Task: estimate the transition-state theory on ωB97M-V//r2SCAN+rVV10 result for the reaction [C2H3O2]* + Mo(cht)(CO)3 → [C2H3O2]Mo(cht)(CO)2* + CO (Mo(cht)(CO)3 = tricarbonyl(cycloheptatriene)molybdenum) at a full inhibitor layer of acetic acid (bound by AcOH + OH* → C2H3O2* + H2O; 3.4 per nm²), less one molecule per cell, on amorphous SiO2 with 4.1 OH per nm² (1.45 nm² cell, gas at 10 Pa) (remark: not checked against measurements; an unconfirmed saddle; one patch of a glass that a learned potential made; the slab has a lower form; with estimated vibrations).
Answer: log10 of the net rate per site in s⁻¹ at 150 °C, ignoring competing reactions -11.0, log10 of the net rate per site in s⁻¹ at 250 °C, ignoring competing reactions -9.1 and log10 of the net rate per site in s⁻¹ at 350 °C, ignoring competing reactions -7.7

Q: What does r2SCAN give for a Zn atom (bonded to 4 O; 3.82 Å from the defect) at interstitial H (charge +1; as a hydroxyl; nearest metals Ga at 2.3 Å, Zn at 2.5 Å, Zn at 2.6 Å, Ga at 2.6 Å and Zn at 2.8 Å) in non-crystalline InGaZnO4 formed by cooling at 270 kelvin per picosecond (remark: not checked against measurements; a learned potential made the glass; includes a lasting rearrangement of the glass; without the cell's charged background, about 0.2 eV higher per unit of positive charge; with the core hole its sign may differ)?
A: The Zn 1s XPS binding energy shift (initial-state approximation) referenced to the mean of all Zn sites in the defect-free film is 0.12 eV and the initial-state chemical shift of the Zn 1s XPS binding energy from the same atom's defect-free value is 0.14 eV.